{"compound": "YSc2Cu4Ge4", "space_group": "Immm, #71", "method": "r²SCAN", "imaginary dielectric function ε_2 (interband only) at 3 eV": 17, "imaginary dielectric function ε_2 (interband only) at 5 eV": 10}
{"compound": "AgNi(O2)2", "space_group": "P-1", "method": "r2SCAN+U", "elastic stiffness C44 [GPa]": 33.8, "elastic stiffness C55 [GPa]": 39.1, "elastic stiffness C66 [GPa]": 50.9, "elastic stiffness C14 [GPa]": 0.2, "elastic stiffness C15 [GPa]": -17.0, "elastic stiffness C16 [GPa]": 12.1}
{"compound": "CaRh3Si2", "space_group": "P6/mmm, #191", "method": "r²SCAN", "ε_1 at 633 nm": -4.5, "imaginary relative permittivity (2nk) at 633 nm": 16}
{"compound": "BaBeSiO4", "space_group": "Cm", "method": "r2SCAN shifted to the HSE06 gap", "refractive index n (λ → ∞)": 1.66, "high-frequency dielectric constant ε_∞": 2.75, "refractive index n (λ = 589 nm)": 1.67, "long-wavelength birefringence": 0.016, "birefringence at a wavelength of 589 nm": 0.016, "Abbe coefficient": 68}